DFT results

When an O atom (bonded to 1 In and 3 Zn; 3.51 Å from the defect) at interstitial H (charge -1; as H on metal; nearest metals Zn at 1.7 Å, Zn at 1.7 Å, Zn at 2.9 Å, In at 2.9 Å and Zn at 3.1 Å) in amorphous In-Zn oxide (In:Zn = 1:3) is calculated with r2SCAN (remark: not checked against measurements; a learned potential made the glass; usually not the lowest form at this charge; without the cell's charged background, about 0.2 eV higher per unit of positive charge; with the core hole its sign may differ), the initial-state O 1s binding-energy shift (relative to its element's mean in the defect-free film) is -0.40 eV and the initial-state O 1s binding-energy shift (relative to the same atom without the defect) is -0.32 eV.
We ran r²SCAN+rVV10 on the intermediate state of parallel-stacked bilayer InSe midway between the AbbA BccB and AbbA CaaC configurations (+2% equibiaxial strain, bottom-up stacking notation, uppercase anions) (remark: not checked against measurements) and found that its energy relative to AbbA BccB stacking is 21.90 meV per unit cell and its interlayer spacing between the facing atomic planes is 3.229 Å.
We ran PBE0-D3(BJ)//ωB97X-D3(BJ) on cleavage of the WH₂–O bond in gas-phase W(O)H₂ (remark: not checked against measurements) and found that its bond dissociation energy at 0 K is 7.37 eV.
We ran PBEsol on polar orthorhombic (Pca21) HfO2 with Ti on 6.25% of the cation sites ((001) film at 0% biaxial strain, one quasi-random Hf30Ti2O64 cell, single domain, axis 1 the long one and 3 along the polarization as counted from fluorite) (remark: not checked against measurements) and found that its piezoelectric constant e33 is -1.50 C/m², its piezoelectric constant e31 is -2.12 C/m², its piezoelectric constant e32 is -1.70 C/m², its piezoelectric constant e15 is -0.38 C/m² and its piezoelectric constant e24 is 0.70 C/m².
We ran r²SCAN-D4//PBE0-D3(BJ) on the gas-phase reaction Hf(vinyl)4 → HfH(vinyl)3 + C2H2 (remark: not checked against measurements) and found that its reaction enthalpy at 298 K is 195.4 kJ/mol.
When a substrate-free layer, 0.74 nm thick, parallel to the (11-20) plane of cobalt (P6₃/mmc, No. 194) (conduction along [1-100] at 300 K, 6 atomic planes thick) is calculated with RPBE on rescaled PBEsol geometries (remark: not checked against measurements), the ballistic conductance per width is 7.70 G₀/nm, the ballistic conductance per cross-sectional area is 0.791 ×10¹⁵ S/m², the ratio to the bulk's ballistic conductance per area is 0.764, the ratio to the bulk's conductivity (at the same constant relaxation time) is 0.847 and the share of the ballistic conductance in the majority spin channel is 59 %.
When the reaction Al(CH3)2(Cp)* → Al(CH3)(Cp)* + CH3* on Al-terminated γ-TiAl(110) is calculated with RPBE//rev-vdW-DF2 (remark: the saddle has no imaginary mode on a rigid slab; the top lies below the separated reactants or products), the energy of the transition state relative to the gas-phase reactant is 0.11 eV.
When a slab model of the antipolar orthorhombic Pbca HfO₂ (010) surface (free-standing, 6 cation layers) (reference cell for hkl: 10.0 × 5.2 × 5.0 Å, adsorbate loading per face: 5 H₂O per 50 Å²) is calculated with one-shot HSE06 on r²SCAN+rVV10 orbitals and geometries (remark: not checked against measurements; some molecules are loosely bound and turn easily; sensitive to the arrangement of H; the k-mesh can miss a band edge), the electron affinity (from the bulk band edge, mean of both faces) is 0.53 eV.
We ran r2SCAN on an O atom (bonded to 2 Ga and 2 Zn at 1.81 to 2.14 Å) in amorphous indium gallium zinc oxide with an atomic ratio of In:Ga:Zn = 1:4:1 (quenched sample no. 1, free of defects) (remark: such values missed their lab check; a learned potential made the glass) and found that its quadrupole coupling C_Q of ¹⁷O is 2.18 MHz and its field-gradient asymmetry η is 0.41.
We ran r²SCAN+rVV10 on wurtzite Al0.75Sc0.25N with Si on 6.25% of the cation sites and compensating vacancies on 2.08% of the cation sites ((0001) film at -1% biaxial strain, one quasi-random Al32Sc12Si3N48 cell) and found that its density is 3.385 g/cm³, its effective polar phonon frequency (perpendicular to c) is 627 cm-1 and its effective polar phonon frequency (along c) is 526 cm-1.
We ran HSE06 + Boltzmann transport with a constant mean free path on cubic titanium carbide (crystal structure from r2SCAN) (remark: not checked against measurements) and found that its transverse orbital magnetoresistance Δρ/ρ (averaged over three axes, with field times mean free path at 100 T nm) is 1.0 %, its transverse orbital magnetoresistance Δρ/ρ (averaged over three axes, with field times mean free path at 1000 T nm) is 51 %, its longitudinal orbital magnetoresistance Δρ/ρ (averaged over three axes, with field times mean free path at 100 T nm) is 0.088 % and its longitudinal orbital magnetoresistance Δρ/ρ (averaged over three axes, with field times mean free path at 1000 T nm) is 1.6 %.
When a Zn atom (bonded to 4 O; 3.52 Å from the defect) at an O vacancy holding two H (charge +2; as one H on metal and a hydroxyl; the missing O was bonded to 1 In, 1 Ga and 2 Zn; nearest metals Ga at 1.8 Å, Zn at 2.1 Å, In at 2.5 Å, Zn at 2.9 Å and Zn at 3.5 Å) in amorphous indium gallium zinc oxide with an atomic ratio of In:Ga:Zn = 4:2:3 is calculated with r2SCAN (remark: such values missed their lab check; a learned potential made the glass), the quadrupole coupling C_Q of ⁶⁷Zn is 4.4 MHz and the field-gradient asymmetry η is 0.89.